TiCoCu [P4/nmm] / mBEEF (remark: doubtful: it includes the strain energy of another functional's geometry) / enthalpy of formation -0.3 eV/atom
TaSnPtS₆ [P3m1] / DFT (LDA) (remark: doubtful: it includes the strain energy of another functional's geometry) / enthalpy of formation -0.7 eV/atom
WAl [I4₁/amd] / DFT-r2SCAN / enthalpy of formation 0.3 eV/atom
Pt₂PbSi₂ [P6₃/mmc] / DFT-PBEsol / enthalpy of formation -0.4 eV/atom
AuAs₃O₆ [P2/m] / DFT-PBEsol (remark: doubtful) / enthalpy of formation -0.7 eV/atom
TiNiAl₂ [P4/mmm] / MS-PBEl / enthalpy of formation -0.6 eV/atom
Rb2MgCl2Br2 [I4/mmm] / DFT (LDA) / enthalpy of formation -2.2 eV/atom
Zr2IrCo3 [R-3m] / PET-OMat-S (machine-learned potential) / enthalpy of formation -0.5 eV/atom
Ta₂Co₂Al [P4/mbm] / MACE-MPA-0 (machine-learned potential) / enthalpy of formation -0.3 eV/atom
Co₂Pd₂SbAs [P4mm] / DFT-r2SCAN / enthalpy of formation -0.2 eV/atom
HfTiNbPb [P4mm] / r2SCAN+SOC / enthalpy of formation -0.1 eV/atom
CsZnH₃ [Pm-3m] / DFT-r2SCAN / enthalpy of formation 0.0 eV/atom
Ti2Mo2N3 [I4/mmm] / PET-OMat-S (machine-learned potential) / enthalpy of formation -1.1 eV/atom
KNaLiCu3P2 [R3m] / DFT-PBEsol / enthalpy of formation -0.3 eV/atom
Pd₅AuCd₂ [I4/mmm] / DFT-r2SCAN / enthalpy of formation -0.3 eV/atom
TiTaRu2Al4 [P4mm] / optB86b-vdW / enthalpy of formation -0.3 eV/atom
Pt₂Se₃ [R-3m] / TM (remark: doubtful: it includes the strain energy of another functional's geometry) / enthalpy of formation -0.1 eV/atom
NaSrSbCl₆ [P312] / BLYP / enthalpy of formation -1.9 eV/atom
C8H10S4 [P21] / rVV10 / enthalpy of formation -0.1 eV/atom
AuSi [P63/mmc] / r2SCAN-L / enthalpy of formation 0.3 eV/atom
CdSiCl₆ [R-3] / SevenNet-0+D3(BJ) (machine-learned potential) / enthalpy of formation -1.1 eV/atom
LaCoGa₅ [P4/mmm] / optB88-vdW (remark: doubtful: it includes the strain energy of another functional's geometry) / enthalpy of formation -0.4 eV/atom
AgAlSTe [I212121] / DFT-r2SCAN (remark: doubtful: it includes the strain energy of another functional's geometry) / enthalpy of formation -0.6 eV/atom
Hf₄NbC₅ [I4/m] / SevenNet-l3i5 (machine-learned potential) / enthalpy of formation -0.9 eV/atom
CCl3F3Ge [C2/m] / DFT (LDA) (remark: doubtful: it includes the strain energy of another functional's geometry) / enthalpy of formation -1.4 eV/atom
W₂Ir₃Co₃ [P-6m2] / MS2 (remark: doubtful: it includes the strain energy of another functional's geometry) / enthalpy of formation -0.2 eV/atom
BaGaGeF [P4/nmm] / PET-MAD-S 1.6 (machine-learned potential) / enthalpy of formation -1.9 eV/atom
Hf3TaC4 [Pm-3m] / DFT (LDA) / enthalpy of formation -1.0 eV/atom
Ag₃Cu₂NiSn₂ [R3m] / DFT (LDA) (remark: doubtful: it includes the strain energy of another functional's geometry) / enthalpy of formation 0.1 eV/atom
KLaZr₂O₆ [Amm2] / DFT (LDA) (remark: doubtful: it includes the strain energy of another functional's geometry) / enthalpy of formation -3.6 eV/atom
AuAg5Sn6 [P-3m1] / DFT (LDA) / enthalpy of formation -0.1 eV/atom
CaAuBi [P6₃/mmc] / DFT (LDA) / enthalpy of formation -0.7 eV/atom